Calculated properties

- CoNi4H (P2/m): r2SCAN net spin moment 0.7 μ_B/atom